Simulation summary

Task: estimate the r2SCAN meta-GGA result for NiGeTe [P2_13].
Answer: modulus of elasticity in shear 51 GPa and Young's modulus of elasticity 131 GPa

Q: What does r2SCAN meta-GGA give for Na6O(CO3)2 [R-3]?
A: The formation energy is -1.72 eV atom⁻¹.

Task: estimate the DFT (PBEsol) result for the (001) surface of Zr2Hg3 [I4/mmm].
Answer: surface energy 0.88 J m⁻²

Task: estimate the r2SCAN+rVV10 result for LiZn4AlSi6S6 [Cmc2_1].
Answer: volume 19.7 A^3/atom

Q: What does r2SCAN meta-GGA give for the neutral point defect V_Ga in InGaN2 [I-42d] (Ga-rich regime)?
A: The energy of formation is 7.18 eV.

Q: What does r2SCAN meta-GGA give for Re7CN2 [P6_3/mmc]?
A: The bulk modulus K is 416 GPa.

Task: estimate the r2SCAN+rVV10 result for the V2Mo2O11(1-10) surface [P1].
Answer: ionisation potential from a semi-local functional 8.15 eV and semilocal electron affinity χ = E_vac − E_C 6.49 eV

Q: What does r2SCAN meta-GGA give for the BaLaTi2O5N(100) surface [Pmc2_1]?
A: The surface energy is 0.93 J m⁻².

Q: What does r2SCAN, against HSE06's band edges give for P on S's site in Mg2BeS3 [Cmc21]?
A: The depth of the donor charge transition level from the CBM is 3.73 eV, the acceptor ionisation energy (E_A − E_V) is 1.90 eV, the depth of the defect's deepest level from the nearer band edge is 1.90 eV, the acceptor-related emission peak energy is 2.45 eV and the classical carrier capture barrier ΔE_b is 2.71 eV.

Q: What does HSE06+D3 give for Sr17In2Sn17O36 [Pm]?
A: The calculated E_g (with SOC) is 0.55 eV, the ρ is 5.06 g/cm3 and the energy relative to competing phases is 236 meV/atom.

Q: What does r2SCAN+rVV10, with faces that a learned potential relaxed and DFT didn't give for KZr8Ge8Sb4Te4 [Cmmm]?
A: The E_f (5 nm NP, from slabs relaxed by MLIP, not DFT) is -0.670 eV atom⁻¹.

Task: estimate the r2SCAN meta-GGA result for Sr8O7(O2) [P4/mmm].
Answer: modulus of elasticity in shear 56 GPa and Young's modulus of elasticity 139 GPa

Task: estimate the r2SCAN meta-GGA result for Hf4C3N [R-3m].
Answer: volume 12.3 A^3/atom

Task: estimate the r2SCAN meta-GGA result for Ta19Nb4Pb2 [P4/mmm].
Answer: energy relative to competing phases 35 meV/atom and total density of states (TDOS) at E_F 1.18 per eV per atom

Q: What does r2SCAN meta-GGA give for ZrFe4Al8 [I4/mmm]?
A: The site magnetic moment (max.) is 1.89 μ_B, the magnetization is 0.40 T, the magnitude of the spin polarization at the Fermi level is 8 % and the min(E_non-FM) − E_FM is 14 meV per magnetic atom.

Task: estimate the r2SCAN meta-GGA result for YAl2Si2 [P-3m1].
Answer: magnetic moment per atom 0.00 Bohr magnetons per atom